## Pd3Sn(110) (Pm-3m) contact to P(010) (Cmce)
r2SCAN+rVV10 with HSE06 band edges results
remark: this method failed a lab check: a barrier's change between two metals on one substrate
φ_Bn: 0.306 eV
φ_Bp: 0.0867 eV

## P63/mmc Ti2AlN(0001) on Fddd Ag2SeO4(001)
r2SCAN+rVV10 with HSE06 band edges results
remark: this method failed a lab check: a barrier's change between two metals on one substrate
φ_Bn: 0.0330 eV
φ_Bp: 2.00 eV

## Ni(110) (Fm-3m) contact to Cu2CdGeTe4(110) (I-42m)
r2SCAN+rVV10 with HSE06 band edges results
remark: this method failed a lab check: a barrier's change between two metals on one substrate
φ_Bn: 0.334 eV
φ_Bp: 0.191 eV

## Co2Si(101) (Pnma) contact to RbLaS2(10-14) (R-3m), coincidence cell 2
r2SCAN+rVV10 with HSE06 band edges results
remark: this method failed a lab check: a barrier's change between two metals on one substrate
φ_Bn: 0.355 eV
φ_Bp: 3.07 eV

## Nb(110) (Im-3m) contact to LaVO4(010) (P2_1/c)
r2SCAN+rVV10 with HSE06 band edges results
remark: this method failed a lab check: a barrier's change between two metals on one substrate
φ_Bn: 0.639 eV
φ_Bp: 4.48 eV

## Ir(111) on top of bixbyite-structured In2O3(110)
r2SCAN+rVV10 with HSE06 band edges results
φ_Bn: 0.178 eV

## LuRh2(110) (Fd-3m) contact to La2Hf2O7(110) (Fd-3m)
r2SCAN+rVV10 with HSE06 band edges results
remark: this method failed a lab check: a barrier's change between two metals on one substrate
φ_Bn: 2.17 eV
φ_Bp: 3.74 eV

## Yb on CdTe(001)
r2SCAN with HSE06 band edges results
remark: this method failed a lab check: a barrier's change between two contacts on one III–V crystal; this method failed a lab check: a barrier's change between two nitrides or other such compounds on Si or Ge
φ_Bn: -0.415 eV
φ_Bp: 1.66 eV

## MoO2(100) (P4_2/mnm) contact to AlN(11-20) (P6_3mc)
r2SCAN+rVV10 with HSE06 band edges results
remark: this method failed a lab check: a barrier's change between two metals on one substrate
φ_Bn: 3.41 eV
φ_Bp: 2.23 eV

## V2AlC(0001) (P6_3/mmc) contact to AgInSe2(110) (I-42d), coincidence cell 2
r2SCAN+rVV10 with HSE06 band edges results
remark: this method failed a lab check: a barrier's change between two metals on one substrate
φ_Bn: -0.421 eV
φ_Bp: 1.30 eV

## WC(10-10) (P-6m2) contact to PbTiO3(100) (Pm-3m)
r2SCAN+rVV10 with HSE06 band edges results
remark: this method failed a lab check: a barrier's change between two metals on one substrate
φ_Bn: 1.71 eV
φ_Bp: 0.997 eV

## Fm-3m Al(111) on Cmcm Gd3NbO7(010)
r2SCAN+rVV10 with HSE06 band edges results
remark: this method failed a lab check: a barrier's change between two metals on one substrate; 4f levels left out
φ_Bn: 0.772 eV
φ_Bp: 3.49 eV

## Al(100) (Fm-3m) contact to RbF(100) (Fm-3m), coincidence cell 2
r2SCAN+rVV10 with HSE06 band edges results
remark: this method failed a lab check: a barrier's change between two metals on one substrate
φ_Bn: 2.71 eV
φ_Bp: 5.03 eV

## RuAl(110) (Pm-3m) contact to ZrOS(110) (P2_13)
r2SCAN+rVV10 with HSE06 band edges results
remark: this method failed a lab check: a barrier's change between two metals on one substrate
φ_Bn: 0.928 eV
φ_Bp: 2.55 eV

## W(100)/single-layer MoTe2 junction
r2SCAN+rVV10 with HSE06 band edges results
remark: the sheet didn't stay whole; this method failed a lab check: a barrier's change between two contacts, against spectra
φ_Bn: 0.708 eV
φ_Bp: 0.668 eV

## Pd2B(110) (Pnnm) contact to CdSe(10-10) (P6_3mc)
r2SCAN+rVV10 with HSE06 band edges results
remark: this method failed a lab check: a barrier's change between two metals on one substrate
φ_Bn: 0.362 eV
φ_Bp: 1.10 eV

## BiTi8O7(010) (Cmmm) contact to FeAs2(010) (Pnnm)
r2SCAN+rVV10 with HSE06 band edges results
remark: this method failed a lab check: a barrier's change between two metals on one substrate
φ_Bn: 0.378 eV
φ_Bp: 0.946 eV

## Ag(111) (Fm-3m) contact to YPO4(110) (I4_1/amd)
r2SCAN+rVV10 with HSE06 band edges results
remark: this method failed a lab check: a barrier's change between two metals on one substrate
φ_Bn: 3.27 eV
φ_Bp: 4.60 eV

## CaSi on InGaAs2(110)
r2SCAN with HSE06 band edges results
remark: this method failed a lab check: a barrier's change between two contacts on one III–V crystal; this method failed a lab check: a barrier's change between two nitrides or other such compounds on Si or Ge
φ_Bn: -0.392 eV
φ_Bp: 0.910 eV

## I4/mmm Gd2BiO2(001) on Pnma GdScO3(001)
r2SCAN+rVV10 with HSE06 band edges results
remark: this method failed a lab check: a barrier's change between two metals on one substrate; 4f levels left out
φ_Bn: 2.05 eV
φ_Bp: 4.24 eV

## CoPt(100) (P4/mmm) contact to Y3GaO6(110) (Cmc2_1)
r2SCAN+rVV10 with HSE06 band edges results
remark: this method failed a lab check: a barrier's change between two metals on one substrate
φ_Bn: 2.50 eV
φ_Bp: 2.94 eV

## TiN(001) on YAlO3(100) (orthorhombic perovskite structure)
r2SCAN+rVV10 with HSE06 band edges results
φ_Bn: 2.38 eV

## P63mc MoN(11-20) on P-3m1 CaMg2As2(0001)
r2SCAN+rVV10 with HSE06 band edges results
remark: this method failed a lab check: a barrier's change between two metals on one substrate
φ_Bn: 0.759 eV
φ_Bp: 1.08 eV

## ScAl3(100) (Pm-3m) contact to HfSe3(001) (P2_1/m)
r2SCAN+rVV10 with HSE06 band edges results
remark: this method failed a lab check: a barrier's change between two metals on one substrate
φ_Bn: 0.123 eV
φ_Bp: 0.703 eV

## TiC(100)/single-layer GeSe junction
r2SCAN+rVV10 with HSE06 band edges results
remark: the sheet didn't stay whole; this method failed a lab check: a barrier's change between two contacts, against spectra
φ_Bn: 1.54 eV
φ_Bp: 0.335 eV

## Co2FeAl(111) (Fm-3m) contact to SmSI(0001) (R-3m)
r2SCAN+rVV10 with HSE06 band edges results
remark: this method failed a lab check: a barrier's change between two metals on one substrate; 4f levels left out
φ_Bn: 0.406 eV
φ_Bp: 2.77 eV

## Cu(110) (Fm-3m) contact to CsAu(110) (Pm-3m)
r2SCAN+rVV10 with HSE06 band edges results
remark: this method failed a lab check: a barrier's change between two metals on one substrate
φ_Bn: 0.0419 eV
φ_Bp: 1.03 eV

## Cu(111) (Fm-3m) contact to NiTiO3(0001) (R-3)
r2SCAN+rVV10 with HSE06 band edges results
remark: this method failed a lab check: a barrier's change between two metals on one substrate
φ_Bn: 1.31 eV
φ_Bp: 2.86 eV

## P-6m2 MoP(10-10) on Pn-3m Ag2O(110)
r2SCAN+rVV10 with HSE06 band edges results
remark: this method failed a lab check: a barrier's change between two metals on one substrate
φ_Bn: 0.293 eV
φ_Bp: 0.737 eV

## TiC(100) (Fm-3m) contact to InGaSb2(112) (P-4m2) [zincblende (110)]
r2SCAN+rVV10 with HSE06 band edges results
remark: this method failed a lab check: a barrier's change between two metals on one substrate
φ_Bn: -0.212 eV
φ_Bp: 0.325 eV

## CrSb(10-10) (P6_3/mmc) contact to AgLaOS(001) (P4/nmm)
r2SCAN+rVV10 with HSE06 band edges results
remark: this method failed a lab check: a barrier's change between two metals on one substrate
φ_Bn: 1.97 eV
φ_Bp: 0.424 eV

## Ag(001) on top of Nb2O5(100)
r2SCAN+rVV10 with HSE06 band edges results
φ_Bn: 0.327 eV